Simulation summary

MgIn2Se4 in R-3m, sheet, 1 layer / PBE+D3(BJ) / hole mass (harmonic mean over directions): 1.004 m_e
LiSbTi2O6 in R3 / DFT-PBE (remark: doubtful) / hole mass (harmonic mean over directions): 2.471 m_e
Sr2HfTiO6 in I4/m / DFT-r2SCAN (remark: doubtful) / hole mass (harmonic mean over directions): 1.749 m_e
boron nitride in P-6m2, 2D form, 2L / DFT (LDA) / hole mass (harmonic mean over directions): 1.293 m_e
GaBAl6N8 in Cm / DFT-PBE (remark: doubtful) / hole mass (harmonic mean over directions): 0.898 m_e
lead selenide in Cmcm, 2D form, 2L / rev-vdW-DF2 (remark: doubtful) / hole mass (harmonic mean over directions): 0.138 m_e
Cu6In3Sc2GaO12 in P-31m / DFT-PBEsol (remark: doubtful) / hole mass (harmonic mean over directions): 2.456 m_e
Mo3WS12 in P4 / r2SCAN+D3(BJ) (remark: doubtful) / hole mass (harmonic mean over directions): 2.613 m_e
ScBiO2Se in Cmcm / DFT-PBEsol / hole mass (harmonic mean over directions): 0.455 m_e / highest zone-centre vibration of the computed cell: 606.9 cm⁻¹
Al4As3Sb in Pmm2 / DFT-PBEsol (remark: doubtful) / hole mass (harmonic mean over directions): 0.358 m_e
TiSiN2O in Cc / DFT-PBEsol / hole mass (harmonic mean over directions): 1.911 m_e
Bi4Sb4S6Te5Se in Pm / r2SCAN+D3(BJ) / hole mass (harmonic mean over directions): 1.407 m_e / energy of mixing from Bi2Sb2S3Te3 and Bi2Sb2S3Se3 in the R3m structure: -3.924 meV/atom
scheelite-type lead tungstate in I41/a / LAK / hole mass (harmonic mean over directions): 1.501 m_e
HfPtS4 in P2/m, 2D form, 2L / r2SCAN+D3(BJ) (remark: doubtful: the cells may differ in a second way, such as a distortion that only some of them made, so their differences needn't come from the stated change) / hole mass (harmonic mean over directions): 0.625 m_e
TlInAl2Br8 in P-1, sheet, 1 layer / rev-vdW-DF2 / hole mass (harmonic mean over directions): 0.657 m_e
Al2Ga4Se3S3 in Cm / r2SCAN+rVV10 / hole mass (harmonic mean over directions): 0.473 m_e
PbZnO2 in P4mm / DFT-r2SCAN (remark: doubtful) / hole mass (harmonic mean over directions): 0.840 m_e
SnGeSi6O16 in C2/m / PBE+D3(BJ) / hole mass (harmonic mean over directions): 1.302 m_e
β-gallium(II) sulfide, 2D form, 2L / GLLB-SC / hole mass (harmonic mean over directions): 3.350 m_e
γ-InSe in R3m, sheet, 1 layer / PBE+D3(BJ) / hole mass (harmonic mean over directions): 3.567 m_e
Na3BaSr2P3 in Amm2 / DFT-PBEsol / hole mass (harmonic mean over directions): 0.310 m_e / shear modulus (Hill average): 28.05 GPa / Young's modulus (Hill average): 67.91 GPa / highest zone-centre vibration of the computed cell: 234.2 cm⁻¹ / energy of mixing from NaSrP and NaBaP in the P-62m structure: 2.858 meV/atom / Poisson's ratio (Hill average): 0.211
Ge2SSe in P21/m, sheet, 1 layer / DFT (LDA) (remark: doubtful) / hole mass (harmonic mean over directions): 0.300 m_e
Na2BiSbO6 in R3 / AM05 (remark: doubtful) / hole mass (harmonic mean over directions): 5.731 m_e
K4Ag2NbVS8 in F222 / MS2 / hole mass (harmonic mean over directions): 1.522 m_e
SnZnSe2 in R3m / revPBE+D3(BJ) / hole mass (harmonic mean over directions): 0.359 m_e
Si2GeO6 in C222 / DFT-r2SCAN (remark: doubtful) / hole mass (harmonic mean over directions): 2.997 m_e
BaSrHf2O6 in P4/mmm / DFT-r2SCAN (remark: doubtful) / hole mass (harmonic mean over directions): 1.256 m_e
Ga4Te5S in P1 / DFT-PBE / hole mass (harmonic mean over directions): 0.671 m_e / shear modulus (Hill average): 14.51 GPa / Young's modulus (Hill average): 35.53 GPa / highest zone-centre vibration of the computed cell: 276.8 cm⁻¹ / energy of mixing from Ga2S3 and Ga2Te3 in the Cc structure: 21.63 meV/atom / Poisson's ratio (Hill average): 0.224
SnZnS2 in R3m / rev-vdW-DF2 / hole mass (harmonic mean over directions): 0.552 m_e
yttrium niobate in P21 / vdW-DF-C09 / hole mass (harmonic mean over directions): 1.723 m_e
TlInHfZrO6 in Cm / DFT-PBEsol / hole mass (harmonic mean over directions): 1.797 m_e / energy of mixing from TlInZr2O6 and TlInHf2O6 in the Amm2 structure: -0.176 meV/atom
CsTlTiF6 in P3m1 / DFT (LDA) (remark: doubtful: it relaxed to a cell whose proportions differ from the given one's by over 8%) / hole mass (harmonic mean over directions): 2.260 m_e / energy of mixing from Tl2TiF6 and Cs2TiF6 in the P-3m1 structure: 8.824 meV/atom